the gas-phase dissociation Ni(CNMe)⁻ → Ni + CNMe⁻ (as loosely held pieces) (CNMe: methyl isocyanide) was studied in ωB97M-V//ωB97X-D3(BJ) (remark: not checked against measurements; unsure, as CCSD(T) disagrees; the double hybrid and the other functionals disagree; spin-contaminated), where its reaction energy for dissociation at 0 K equals 1.51 eV. An In atom (bonded to 5 O; 3.90 Å from the defect) at an O vacancy holding one H (charge -1; as H on metal; the missing O was bonded to 2 In, 1 Ga and 1 Zn; nearest metals Zn at 1.8 Å, In at 1.8 Å, Zn at 2.5 Å, In at 2.7 Å and In at 3.5 Å) in In-Ga-Zn oxide (amorphous, 4:1:1 metal atomic ratio) was studied in r²SCAN (remark: such values missed their lab check, which had only other elements; a learned potential made the glass; it may ionize in a larger cell; metals trap two of the electrons, and in HSE06 such forms are almost never as stable as charge +1), where its QCC C_Q for In-115 equals -221 MHz and its electric field gradient asymmetry parameter equals 0.44. Co(0001) with a top layer of composition Co0.75Bi0.25 was studied in RPBE (remark: the added element's arrangement is assumed), where its electron work function equals 3.82 eV. the homogeneous gas reaction in which IrCl(CO)3 oxidatively adds Si2H6 to afford Ir(SiH3)2Cl(CO)3 was studied in transition-state theory with Eckart tunneling on r2SCAN-D4//ωB97X-D3(BJ) (remark: the same calculation in ωB97M-V missed its lab check on rates; may be far slower at low pressure), where its decadic logarithm of the reaction rate constant in cm³ per molecule per second at 100 °C in the high-pressure limit equals -20.1, its decadic logarithm of the reaction rate constant in cm³ per molecule per second at 200 °C in the high-pressure limit equals -19.0, its decadic logarithm of the reaction rate constant in cm³ per molecule per second at 300 °C in the high-pressure limit equals -18.2 and its decadic logarithm of the reaction rate constant in cm³ per molecule per second at 400 °C in the high-pressure limit equals -17.6. the product complex of the gas-phase reaction Si(CH3)3(N(CH3)2) + Si(NH2)(OSiH3)3 → Si(CH3)3(NHSi(OSiH3)3) + HN(CH3)2 (singlet; second reactant: a molecular model of an amino group on oxide; surface modeled: silicon oxynitride) was studied in PBE0-D3(BJ)//ωB97X-D3(BJ) (remark: not checked against measurements), where its H − H(separated reactants) at 298 K equals -58.8 kJ mol⁻¹. Within LC-ωPBE-D3(BJ)/SMD//B3LYP-D4, the aqueous cleavage of the Si-O bond of SiF2-O in the ring SiF2O(SiH2O)4 (a cluster model of SiO2) by HF with H3O⁺ (3 extra explicit H2O, [preassociated etchant] = 1 M, associative mechanism) (remark: this method missed its lab check; in ωB97M-V/SMD it lies below a neighboring minimum, so is no barrier from that side) is found to have a Gibbs energy ΔG of transition state 2 (transfer of hydrogen) relative to the infinitely separated reactants at 25 °C of 41.6 kJ mol⁻¹ and a free energy of the third transition state (Si-O bond breaking) with respect to the isolated reactants at 25 °C of 50.7 kJ mol⁻¹. Within HSE06 on r2SCAN geometries, an In atom (bonded to 5 O at 2.08 to 2.24 Å) in In-Ga-Zn oxide (amorphous, 1:3:2 metal atomic ratio) (pristine structure from quench run 2) (remark: such values missed their lab check, which had only other elements; a learned potential made the glass) is found to have a QCC C_Q for In-115 of 346 MHz. A C atom (in C8H10O2Ru; bonded to O and Ru, and to 2 W of the surface) of the adsorbed product of the step Ru(dmbd)(CO)3 → Ru(dmbd)(CO)2* + CO* (dmbd = 2,3-dimethylbutadiene) on clean (110) surface of tungsten (at a coverage of 0.88/nm²) was studied in PBEsol ΔSCF on r2SCAN+rVV10 geometries (remark: not checked against measurements; the product may have lower forms), where its C 1s core-level shift (work function of the adsorbate-free surface added) with respect to C bound to O and Ru in gaseous Ru(dmbd)(CO)3 equals -2.91 eV. Within transition-state theory on r2SCAN+rVV10, the reaction [C4H12NSi]* + Mo(MeCp)(CO)2(NO) → [C4H12NSi]Mo(MeCp)(CO)(NO)* + CO (Mo(MeCp)(CO)2(NO) = dicarbonyl(methylcyclopentadienyl)(nitrosyl)molybdenum) at a full inhibitor layer of bis(dimethylamino)dimethylsilane (bound by SiMe2(NMe2)2 + H* → SiC4H12N* + C2H7N; 1.8 per nm²), less one molecule per cell, on OH-terminated amorphous Al2O3 (7.2 OH nm⁻²) (1.11 nm² surface unit cell, gas-phase pressure of 10 Pa) (remark: not checked against measurements; an unconfirmed saddle; one patch of a glass that a learned potential made; the slab has a lower form; with estimated vibrations) is found to have a log10(ν / s⁻¹) of the reaction out of the adsorbed state at 250 °C of 13.1 and a log10 of the rate constant from the adsorbed state in s⁻¹ at 250 °C of -7.9. Within DFT-LDA, layered hexagonal AlN doped with 8.33 cat% Gd, held flat (ε_xx = ε_yy = +2% referred to the wurtzite phase's (0001) plane, one SQS realization, Al44Gd4N48) (remark: not checked against measurements) is found to have a total energy relative to the wurtzite-structure film of 252.9 meV per formula unit. The reaction O-H* + HfCl4 → O-HfCl3* + HCl at a full inhibitor layer of butanethiol (bound by BuSH + OH* → C4H9S* + H2O; 3.1 per nm²), less one molecule per cell, on OH-terminated amorphous Ta2O5 (4.7 OH nm⁻²) (1.27 nm² of surface per supercell) was studied in HSE06-D3(BJ)//r2SCAN+rVV10 (remark: not checked against measurements; an unconfirmed saddle; one patch of a glass that a learned potential made; the slab has a lower form), where its E_TS relative to the separated reactants equals -1.18 eV, its activation barrier relative to the adsorbed state equals 0.87 eV and its transition-state energy difference between the inhibited and uninhibited surfaces (inhibited − uninhibited, each at its best site) equals 0.38 eV. Within PBE0-D3(BJ), the gas-phase reaction TeH(OH) → TeH + OH is found to have a length of the Te-O bond to the dissociating ligand before dissociation of 1.964 angstrom, a cumulative Wiberg-Mayer bond order of the leaving ligand to the remaining fragment of 0.84, an inverse compliance constant of the breaking bond of 325 N/m, a Σq_Bader over the atoms of the leaving ligand, reactant state of -0.55 e and a non-ZPE-corrected dissociation energy to fragments in their unrelaxed geometries of 278 kJ mol⁻¹. Within HSE, interstitial nitrogen (N(i)) in diamond (carbon) (ground-state configuration in each charge state) is found to have a (−1/0) acceptor level above the valence band of 4.02 eV, a pressure coefficient of ε(0/-1) − E_V of 1 meV/GPa and a d[E_C − ε(0/-1)]/dP of 4 meV/GPa. A Ga atom (bonded to 4 O; 3.59 Å from the defect) at an O vacancy (charge 0; the missing O was bonded to 1 In, 1 Ga and 1 Zn; nearest metals Ga at 1.5 Å, Zn at 1.7 Å, In at 2.3 Å, Zn at 3.0 Å and Zn at 3.2 Å) in low-density a-InGaZnO4 (ρ = 5.24 g/cm³) was studied in r²SCAN (remark: not checked against measurements; a learned potential made the glass; the structure isn't a minimum in HSE06; with the core hole its sign may differ), where its ΔE_B(Ga 1s, initial state) with respect to the pristine-film Ga average equals -0.13 eV and its ΔE_B(Ga 1s, initial state) with respect to the same site in the defect-free cell equals 0.03 eV. Within ωB97M-V/SMD//B3LYP-D4, the Ge-Ge bond-breaking attack of OH⁻(aq) on the Ge(GeH3)3-GeH3 cluster model of germanium (3 extra explicit H2O, [etchant] = 1 M, direct route, no adduct) (remark: this method missed its lab check) is found to have an electronic energy of the reactant complex relative to the isolated reactants of -29.1 kJ mol⁻¹, an electronic energy of the first transition state relative to the separated reactants (Ge-O forms, Ge-Ge breaks and H transfer) of 33.8 kJ/mol, an electronic energy of the reaction intermediate (bond broken, new group bound to the centre) relative to the isolated reactants of 28.2 kJ mol⁻¹, a TS2 electronic energy (H transfer, vs. free reactants) of 69.3 kJ mol⁻¹ and a relative electronic energy of the product complex (separated reactants set to zero) of 0.3 kJ mol⁻¹. Within GGA-PBEsol, (Zn, Zr)-codoped w-GaN with Zn on 16.7% and Zr on 16.7% of cation sites (zero stress, one Ga32Zn8Zr8N48 special quasirandom structure (SQS), single-domain) (remark: not checked against measurements) is found to have an elastic stiffness constant C11 of 278 GPa, an elastic stiffness constant C12 of 130 GPa, an elastic stiffness constant C13 of 111 GPa, an elastic stiffness constant C33 of 251 GPa and an elastic stiffness constant C44 of 71 GPa. A C atom (bonded to 3 H and O) of intact adsorbed MeOH on bare MgO(100) surface (at a coverage of 0.71/nm²) was studied in HSE06 ΔSCF on r2SCAN+rVV10 geometries (remark: not checked against measurements), where its C 1s core-level shift (CLS) with respect to carbon bonded to 3 H and one O in the free methanol molecule equals -1.11 eV. Within HSE, interstitial H near the interface of pseudomorphic Al0.25Ga0.75N on GaN(0001) (5.0 Å into the Al0.25Ga0.75N from interface 1, the Ga face, (0001), of GaN against Al0.25Ga0.75N, bonded to 1 N at charge +1, bonded to 1 Al + 2 Ga at charge -1) (remark: one site in one model; one charge is only metastable; this method missed its lab check) is found to have a (+1/0) charge transition level above the VBM of GaN of 3.58 eV, an energy from the +1/0 defect transition level up to the GaN CBM of -0.36 eV, a (+1/0) charge transition level above the VBM of Al0.25Ga0.75N of 3.74 eV and an energy from the +1/0 defect transition level up to the Al0.25Ga0.75N CBM of -0.03 eV. Within GGA-PBEsol, wurtzite GaN with Gd on 16.7% of the cation sites ((0001) film at +2% biaxial strain, one quasi-random Ga40Gd8N48 cell, single domain) (remark: the same calculation in r2SCAN+rVV10 missed its lab check) is found to have a piezoelectric charge constant d33,f of a clamped film, perpendicular to the film plane of 6.56 pm/V. an isolated pair of neutral Cu and La atoms (lowest electronic state found, relative to the separate atoms) was studied in scalar-relativistic CCSD(T) (remark: not checked against measurements; less sure, as one determinant describes the pair poorly), where its interaction potential at an internuclear distance of 1.2 Å equals 60.60 eV, its interaction potential at an internuclear distance of 1.3 Å equals 38.56 eV, its interaction potential at an internuclear distance of 1.4 Å equals 24.41 eV, its interaction potential at an internuclear distance of 1.5 Å equals 15.26 eV, its interaction potential at an internuclear distance of 1.6 Å equals 9.339 eV and its interaction potential at an internuclear distance of 1.8 Å equals 3.071 eV. the (11-26)[1-100] symmetrical tilt boundary in hexagonal close-packed ruthenium was studied in r2SCAN + Landauer transport (remark: this method missed its lab check; may not be converged), where its areal resistance equals 0.575 fΩ m², its 1 − T̄ (T̄ = mean electron transmission probability) equals 50.3 % and its ballistic Landauer conductance per unit area equals 0.8749 ×10¹⁵ S/m². siloxane-bridged α-quartz SiO2(0001) with 2.8 HBr/nm² adsorbed on the bare surface (periodic surface cell, 1.44 nm² in area) was studied in r2SCAN+rVV10 (remark: a rebuilt layer, which a real surface needn't reach), where its ΔE_vac vs. the unmodified surface (referenced to the potential deep in the slab) equals -0.17 eV. Within scalar-relativistic ωB97M-V, the Br–Au pair (neutral atoms, isolated) (lowest unrestricted SCF solution located) (remark: unlike r2SCAN's) is found to have a difference between the numbers of majority- and minority-spin electrons at 0.35 Å of 2. The 28 Zn atoms in amorphous In-Ga-Zn oxide (In:Ga:Zn = 2:1:2) (defect-free, quenched sample 4) was studied in r²SCAN (remark: not checked against measurements; a learned potential made the glass), where its initial-state Zn 1s core-level shift (CLS) from the mean binding energy of all Zn sites, averaged over the 22 with 4 O nearest neighbours equals -0.02 eV and its initial-state Zn 1s core-level shift (CLS) from the mean binding energy of all Zn sites, averaged over the 5 with 5 O nearest neighbours equals 0.15 eV.